| Formula | Symmetry | Case | Functional | Remark | Electron effective mass m* [m0] | experiment |
|---|---|---|---|---|---|---|
| 4H-SiC | P6_3mc, #186 | +1% biaxial strain in the (0001) plane | GLLB-SC | doubtful: the result may have an error that comes from the set-up or the analysis | 0.37 | unstrained SiC (4H, P63mc): electron mass = 0.36 m_e (300 K) |
| Ga3P2As | P3m1 | +3% shear strain between [11-20] and [0001] | GLLB-SC | - | 0.19 | - |
| AlSc3N4 | R-3m, #166 | -1% uniaxial strain along [11-20] | DFT (PBE) | doubtful: the gap is so narrow that the bands may be inverted | 0.28 | - |
| LaYCl6 | P-6, #174 | +1% biaxial strain in the (0001) plane | DFT (PBEsol) | - | 2.40 | - |
| Zn2SSe | P3m1, #156 | +2.25% biaxial strain in the (0001) plane | LAK | - | 0.19 | - |
| Al2Sc3YN6 | C2, #5 | -1% biaxial strain in the (001) plane | DFT (PBEsol) | doubtful | 0.29 | - |
| Cr2NaKSe4 | C2/m, #12 | spins ferromagnetic | vdW-DF-cx | doubtful | 0.39 | - |
| CdPbTe2 | R3m, #160 | - | optB88-vdW | - | 0.32 | - |
| Zn5STe4 | R3m, #160 | - | DFT (PBEsol) | - | 0.11 | - |
| Hf2ZrSnO8 | Pmm2 | - | DFT (PBEsol) | - | 0.44 | - |
| NaH6TeO6F | R3, #146 | -2.4% uniaxial strain along [0001] | DFT (PBE) | - | 0.74 | - |
| NbTaRb2O6 | Fm-3m, #225 | on the lattice of K2TaNbO6 | WC | - | 0.38 | - |
| AuCs3S | P6_3/mmc, #194 | - | r2SCAN meta-GGA | - | 0.60 | - |
| Cd3ZnSe4 | P3m1 | - | GLLB-SC | - | 0.10 | - |
| Cd2Sn3MgO6 | P4mm, #99 | - | PBE+D3(BJ) | - | 1.22 | - |
| Lu2TaNbO8 | P2 | -2.25% uniaxial strain along [100] | DFT (PBE) | doubtful | 2.69 | - |